Task: estimate the r²SCAN result for an O atom (bonded to 1 In, 2 Ga and 1 Zn; 2.95 Å from the defect) at interstitial H (charge +1; as a hydroxyl; nearest metals Ga at 2.4 Å, Zn at 2.4 Å, Zn at 2.5 Å, Zn at 2.8 Å and Ga at 2.9 Å) in InGaZnO₄ in the amorphous state (remark: such values missed their lab check; a learned potential made the glass).
Answer: quadrupole coupling C_Q of ¹⁷O 2.45 MHz and field-gradient asymmetry η 0.38